We ran HSE06 on a (110)-oriented surface of YSc2Al (P4mm) (11.7 Å film) and found that its mean density of states in a window of roughly ±0.2 eV centred on EF is 0.884 states/eV per atom.
When a (11-20) film of MgSn2As2 (about 8 Å thick (on the ordered crystal's own axes), with Pb for the outermost Sn) is calculated with HSE06, the ionisation energy is 4.66 eV.